First-principles data

* alpha-Al2O3, defect pair of a substitutional zinc impurity at the aluminum site and a substitutional fluorine impurity at the oxygen site (Zn_Al–F_O), charge -1, spin 1/2, about C1 symmetry, nucleus: Al with 6 O at 1.85 to 1.98 Å, 4.71 Å from the atom with the most spin: DD-PBE0 on HSE06 geometries (remark: this charge is never the stable one; the isotropic part lacks core polarization) isotropic component of the aluminum-27 hyperfine interaction 41.0 MHz, ²⁷Al anisotropic hyperfine constant b (A∥ = a + 2b) 1.64 MHz